Computed values

* gas-phase dissociative electron attachment e⁻ + Mo(MeCp)(NO) → Mo(NO) + MeCp⁻: B2GP-PLYP-D3(BJ)//ωB97X-D3(BJ) (remark: not checked against measurements; a ground state's spin is unsure; spin-contaminated) thermochemical threshold at 0 K 2.15 eV
* gas-phase dissociative ionization e⁻ + Si(nBu)Cl2 → SiCl2⁺ + nBu + 2 e⁻: r²SCAN-D4//ωB97X-D3(BJ) (remark: not checked against measurements) thermochemical threshold at 0 K 11.33 eV
* formation of the TiCl(NH2)2⁺/Cl⁻ ion pair in electron collisions with free TiCl2(NH2)2 molecules: ωB97M-V//ωB97X-D3(BJ) (remark: not checked against measurements) thermochemical threshold at 0 K 7.85 eV
* gas-phase ion-pair formation e⁻ + SnMeEt → SnEt⁺ + CH3⁻ + e⁻: B2GP-PLYP-D3(BJ)//ωB97X-D3(BJ) (remark: not checked against measurements) thermochemical threshold at 0 K 9.02 eV
* the gas-phase dissociative electron attachment e⁻ + SiH2(OH)2 → SiH(OH)2⁻ + H: r²SCAN-D4//ωB97X-D3(BJ) (remark: not checked against measurements) thermochemical threshold at 0 K 2.89 eV
* formation of the BFCl⁺/F⁻ ion pair in electron collisions with free BF2Cl molecules: r²SCAN-D4//ωB97X-D3(BJ) (remark: not checked against measurements) thermochemical threshold at 0 K 11.78 eV
* dissociative electron attachment to gas-phase MoOClBr yielding O⁻ and MoClBr: ωB97M-V//ωB97X-D3(BJ) (remark: not checked against measurements; unsure, as CCSD(T) disagrees) thermochemical threshold at 0 K 5.04 eV
* gas-phase ion-pair formation e⁻ + (CF3)2C=CH2 → CF3CCH2⁻ + CF3⁺ + e⁻, parent molecule: hexafluoroisobutene: PBE0-D3(BJ)//ωB97X-D3(BJ) (remark: not checked against measurements) thermochemical threshold at 0 K 11.67 eV
* the gas-phase dissociative electron attachment e⁻ + InH3(OMe2) → InH3⁻ + Me2O: r²SCAN-D4//ωB97X-D3(BJ) (remark: not checked against measurements) thermochemical threshold at 0 K -0.08 eV
* dissociative ionization of gaseous GeHBr into GeH + Br⁺ + 2 e⁻ by electron impact: B2GP-PLYP-D3(BJ)//ωB97X-D3(BJ) (remark: not checked against measurements) thermochemical threshold at 0 K 15.12 eV
* gas-phase dissociative ionization e⁻ + TeEtCl → TeCl + C2H5⁺ + 2 e⁻: r²SCAN-D4//ωB97X-D3(BJ) (remark: not checked against measurements) thermochemical threshold at 0 K 10.26 eV
* the gas-phase ion-pair formation e⁻ + SnMe2(CF3) → SnMe(CF3)⁻ + CH3⁺ + e⁻: ωB97M-V//ωB97X-D3(BJ) (remark: not checked against measurements) thermochemical threshold at 0 K 9.88 eV
* dissociative electron attachment to gas-phase Nb(O)H yielding H⁻ and NbO: r²SCAN-D4//ωB97X-D3(BJ) (remark: not checked against measurements) thermochemical threshold at 0 K 1.99 eV
* dissociative electron attachment to gas-phase TaFCl4 yielding F⁻ and TaCl4: B2GP-PLYP-D3(BJ)//ωB97X-D3(BJ) (remark: not checked against measurements) thermochemical threshold at 0 K 2.04 eV
* gas-phase ion-pair formation e⁻ + SnF4(NCMe) → SnF3(NCMe)⁺ + F⁻ + e⁻, NCMe: acetonitrile: r²SCAN-D4//ωB97X-D3(BJ) (remark: not checked against measurements) thermochemical threshold at 0 K 8.86 eV
* dissociative electron attachment to gas-phase MnCl(CO)5 yielding Cl⁻ and Mn(CO)5: ωB97M-V//ωB97X-D3(BJ) (remark: not checked against measurements) thermochemical threshold at 0 K -0.19 eV